Mo(C6H6)2* on H-precovered Mo(110), 4.6 H nm⁻², simulation cell of 1.75 nm² in the surface plane; rev-vdW-DF2 (remark: this method missed its lab check on clean surfaces); ΔE_ads (negative for stable adsorption) -1.97 eV; change in adsorption energy relative to the clean surface (positive = weaker binding) 0.06 eV
tetragonal PbTiO3 (space group P4mm), Si on O's site, on the 1b site with 1 Ti neighbours at a mean 1.76 Å; r²SCAN; Bader charge on Si for defect charge state q = +6 3.14 e; Bader charge on Si for defect charge state q = +2 1.15 e; Bader charge on Si for defect charge state q = -2 -0.93 e
amorphous In-Zn mixed oxide with a molar In-to-Zn ratio of 1:3, Zn atom (bonded to 4 O; 3.33 Å from the defect) at interstitial H (charge -1; as a hydroxyl; nearest metals Zn at 2.6 Å, In at 2.7 Å, In at 2.8 Å, Zn at 2.9 Å and Zn at 2.9 Å); LAK on r²SCAN geometries (remark: such values missed their lab check; a learned potential made the glass; it may ionize in a larger cell; metals trap two of the electrons, and in HSE06 such forms are almost never as stable as charge +1); C_Q(⁶⁷Zn) 23.3 MHz
an extra F atom in amorphous Ti35Al15N50, mean over cells, without zero-point energy; r²SCAN (remark: not checked against measurements; the glass itself settled at a saddle, which makes this unsure; a most stable site has a host atom moved to another place, and a lower one may have been missed; for H in metallic glasses such barriers are mostly above the measured ones; a learned potential made the glass); diffusivity activation energy (E_a) 2.77 eV
amorphous multicomponent oxide with In, Ga and Zn cations in a mole ratio of 5:1:3, O atom (bonded to 3 In and 1 Zn; 3.33 Å from the defect) at an O vacancy holding one H (charge +1; as H on metal; the missing O was bonded to 2 In and 2 Zn; nearest metals Zn at 1.7 Å, In at 2.5 Å, In at 2.7 Å, Zn at 2.8 Å and Ga at 3.1 Å); r²SCAN (remark: such values missed their lab check; a learned potential made the glass; includes a lasting rearrangement of the glass); ¹⁷O C_Q 1.78 MHz; quadrupolar asymmetry 0.36
Se replacing one Mo atom in an isolated Janus MoSSe monolayer of 2H type; r²SCAN+rVV10; favoured charge state q for E_F in the middle of the gap 0.00 e
the gas-phase reaction BiH2(OMe) → BiH2 + OMe; a collision-limit estimate on r²SCAN-D4//PBE0-D3(BJ) (remark: not checked against measurements); upper-limit estimate of log10(k_∞ / s⁻¹) at T = 200 °C -5.4; upper-limit estimate of log10(k_∞ / s⁻¹) at T = 300 °C -1.3; upper-limit estimate of log10(k_∞ / s⁻¹) at T = 400 °C 1.5
CH2CH2OH adsorbed on Rh(111) precovered with 9.9 CO per nm², 1.01 nm² cell; RPBE//rev-vdW-DF2 (remark: the same calculation in rev-vdW-DF2 missed its lab check on clean surfaces); reaction energy to form it from the gases CH4, H2O and H2 3.93 eV; change in adsorption energy relative to the clean surface (positive = weaker binding) 1.30 eV
α-cristobalite SiO2(101) with 4.9 single silanols per nm², band of the bend of OH bonded to Si (the 3rd highest in wavenumber of 3 such; 3 modes per cell) at the reacting site after the step O-H* + Si(nPr)(OMe)3 → O-Si(nPr)(OMe)2* + MeOH, 1.6 nm² cell; GGA-PBEsol (remark: not checked against measurements; the product may have lower forms); integrated IR absorption intensity per cell, polarised along the surface normal 51 km/mol
cristobalite-like GeSe2 (space group I-42d), C dopant on a Se site; DD-RSH-CAM; nearest-neighbor C-Se distance (charge state 0) 1.81 Å; off-center distance of the C dopant, charge state 0 0.61 Å; nearest-neighbor C-Se distance (charge state -1) 1.87 Å; off-center distance of the C dopant, charge state -1 1.12 Å; nearest-neighbor C-Se distance (charge state -2) 1.87 Å; off-center distance of the C dopant, charge state -2 0.86 Å
gaseous Pd(hfac)⁺, singlet, cation of: (hexafluoroacetylacetonato)palladium; ωB97X-D3(BJ); zero point energy (ZPE) 1.856 eV
gaseous IBr, name: iodine monobromide; ωB97X-D3(BJ); Hirshfeld charge on I 0.06 e; Hirshfeld charge on Br -0.06 e
parallel-oriented MoS2 bilayer during a lateral shift of its top layer from AbA BcB to AbA CaC stacking, biaxially strained by -4%, stacking written from the bottom layer up, anion sites capitalized; HSE06-D3(BJ) on r²SCAN+rVV10 geometries (remark: not checked against measurements); change in the electrostatic potential step (top vacuum minus bottom vacuum) 75.4 mV; 2D switchable OOP polarization (half the absolute change in dipole moment per area) 0.334 pC/m
anatase TiO2 with 1 Ti replaced by Zn plus 1 Zn interstitial per 8 f.u., most stable configuration found, fully relaxed cell, P1 symmetry; HSE06 on r²SCAN+rVV10 geometries (remark: not checked against measurements); calculated band gap E_g 3.6 eV
SiH3(NEt2) adsorbed on bare Ir(111), coverage 0.98 per nm², reacted: split into SiC4H10N (on Ir) and 3 × H (on Ir), 3 Si-H bonds opened; rev-vdW-DF2 (remark: the same calculation in r2SCAN+rVV10 missed its lab check); energy change on reactive adsorption of the gas-phase molecule (negative if exothermic) -3.76 eV
H3PO4-mediated In–N bond scission in the InN model cluster In(OH)2(H2O)-NH2 in water, 3 additional explicit waters, etchant concentration 1 mol/L, via initial coordination of the entering group to the metal; PBE0-D3(BJ)/SMD//B3LYP-D4 (remark: this method missed its lab check; the change with temperature is unreliable; the metal has fewer neighbors than in many solids, so may react far more easily than its film; the metal may hold too few waters; ωB97M-V's barriers on metals are below measured ones); log10 of the per-bond transition state theory rate in s⁻¹ at 80 °C in 1 M etchant 4.0; log10 of the per-bond transition state theory rate in s⁻¹ at 160 °C in 1 M etchant 5.6